Calculated properties

brownmillerite-type In₂O₅Sr₂, (011) facet / DFT (PBEsol) / γ_surf 1.10 J/m²
CoGa (P21), (100) surface / r2SCAN meta-GGA / γ_surf 1.48 J/m²
alpha-calcium pentafluoroaluminate (C2/c, #15), (010) facet / r2SCAN+rVV10 / γ_surf 0.78 J/m²
trigonal ordered MoTe₀.₅Se₁.₅ (P3m1, #156), (011̄1) facet / r2SCAN+rVV10 (remark: may be polar) / γ_surf 1.12 J/m²
ThIr2Si2 (P4/nmm), (101) surface / r2SCAN meta-GGA / γ_surf 1.90 J/m²
CaCd3O4 (Imm2), (101) surface / r2SCAN meta-GGA / γ_surf 0.84 J/m²
Ti3GeO8 (Cmmm), (100) surface / r2SCAN meta-GGA / γ_surf 0.65 J/m²
monoclinic AgSr₃Zn (P2₁/m, #11), (101) facet / DFT (PBEsol) / γ_surf 0.48 J/m²
monoclinic Ag₂CdS₄Si (Pc, #7), (230) facet / r2SCAN+rVV10 (remark: perhaps lowered by a distortion) / γ_surf 0.45 J/m²
CdZn2Te3 (Cc), (010) surface / r2SCAN meta-GGA / γ_surf 0.29 J/m²
cubic HgOZr₃ (Pm3̄m, #221), (100) facet / r2SCAN+rVV10 / γ_surf 1.74 J/m²
Mn2AlCr3S8 (R-3m), (01-12) surface / r2SCAN meta-GGA / γ_surf 0.79 J/m²
orthorhombic hafnium diarsenide (HfAs₂) (Pnma, #62), (001) facet / r2SCAN+rVV10 / γ_surf 1.37 J/m²
orthorhombic As₄Rb₂Zn₅ (Cmcm, #63), (100) facet / r2SCAN meta-GGA / γ_surf 0.36 J/m²
TaGe (P213), (100) surface / r2SCAN meta-GGA / γ_surf 2.01 J/m²
cubic OZn₂Zr₄ (Fd3̄m, #227), (211) facet / r2SCAN meta-GGA / γ_surf 1.85 J/m²